Computed values

crystal & symmetry & case & functional & remark & result \\
\hline
CuTa3O8 & P21/c & - & DFT (r2SCAN) & - & net spin moment 0.00 μB/atom \\
scandium indium oxide (Sc$_3$InO) & #221 & (110) slab & DFT (r2SCAN) & - & WF 3.28 eV \\
Cu$_2$GeTe$_3$ & #44 & elements: metals & r²SCAN+rVV10 & - & lowest energy change on exchanging the positions of two dissimilar atoms 0.96 eV \\
Pr-Tc-Al compound PrTcAl & #74 & - & DFT (r2SCAN) & - & bulk elastic modulus 111 GPa \\
one-dimensional long-period superstructure PdCu$_3$ & #123 & (117) slab & RPBE & on (117), next to Pd & RPBE activation energy for H$_2$ dissociation from the gas phase 0.34 eV; RPBE transition-state energy for H$_2$ dissociation 0.34 eV \\
lead indium iodide (Pb$_2$InI$_5$) & #140 & - & rev-vdW-DF2 & - & atomic volume 37.0 A^3/atom \\
MnAsSe$_4$ & #12 & - & r²SCAN+rVV10 & - & lowest energy change on exchanging the positions of two dissimilar atoms 0.09 eV \\
Ti-Ta-W compound TiTa$_{14}$W & #65 & - & DFT (PBEsol) & - & bulk elastic modulus 208 GPa \\
Y2ZnS4 & Pnma & neutral Zn vacancy & DFT (r2SCAN) & - & vacancy-induced change in total magnetic moment 0.00 μ_B \\
Mg$_2$GeSiN$_4$ & #7 & - & DFT (r2SCAN) & - & G-modulus 102 GPa; modulus of elasticity in tension 256 GPa \\
CdZn$_4$Te$_4$S & #44 & - & DFT (r2SCAN) & no self-trapped carrier was found & self-trapped hole (STH) binding energy 0.00 eV \\
Mg$_2$Al$_2$Se$_4$S & #156 & - & r²SCAN+rVV10 & - & net spin moment 0.00 μB/atom \\
Sc15OsMo8O48 & Fmm2 & - & r²SCANh & - & atomic volume 11.6 A^3/atom \\
hafnium tantalum nitride (Hf$_5$TaN$_6$) & #12 & - & DFT (r2SCAN) & - & elongation of the equilibrium morphology 1.01; Wulff shape flatness 1; fractional area of the dominant set of symmetry-equivalent faces on the Wulff polyhedron 67 %; Wulff-averaged surface energy 1.567 J/m²; ΔE$_f$ (5 nm particle) -1.571 eV/atom \\
yttrium scandium oxide (Y$_3$ScO$_6$) & #206 & As-on-O substitution & the study of a defect (r²SCAN, along one configuration coordinate) & - & FWHM of the defect emission band at 300 K 0.61 eV; defect Huang-Rhys factor S 17.0 \\
Mn-Co-Al compound MnCo$_5$Al$_6$ & #65 & - & DFT (r2SCAN) & - & lowest energy change on exchanging the positions of two dissimilar atoms 0.09 eV \\
magnesium cadmium tin phosphide (MgCdSn$_2$P$_4$) & #82 & (114) slab & DFT (r2SCAN) & - & specific surface energy 0.84 J/m² \\
strontium palladium arsenide (SrPd$_6$As$_4$) & #187 & - & DFT (r2SCAN) & - & net spin moment 0.00 μB/atom \\
nickel iridium oxide (NiIrO$_4$) & #13 & (120) slab & DFT (r2SCAN) & perhaps lowered by a distortion & specific surface energy 1.18 J/m² \\
LaV3O9 & P21/m & Ca on La's site & the study of a defect (r²SCAN, against HSE06's band edges) & - & formation energy of the defect with the Fermi level at mid-gap, under growth conditions that favour it 1.02 eV \\
yttrium nickel germanide (YNiGe$_2$) & #63 & (131) slab & BEEF-vdW, on RPBE's structures & - & adsorption energy ΔE_H calculated with the BEEF-vdW functional -0.03 eV; adsorption energy ΔE_S calculated with the BEEF-vdW functional -1.75 eV; E$_{ads}$(H) − E$_{ads}$(S) (BEEF-vdW) 1.72 eV \\
silver tantalum tungsten oxide (Ag$_{16}$Ta$_{15}$WO$_{48}$) & #148 & - & DFT (r2SCAN) & - & net spin moment 0.00 μB/atom \\
KGd(CO$_3$)$_2$ & #26 & - & PBEsol, at the ground state's structure & - & estimated E$_C$ − E_5d(Ce³⁺) 0.50 eV \\
Co3Ir & Pm-3m & dilute Al solute & DFT (r2SCAN) & - & Al solution enthalpy -1.39 eV; Al solution enthalpy at saturation 0.69 eV; relaxation volume of the Al solute 1.6 Å³ \\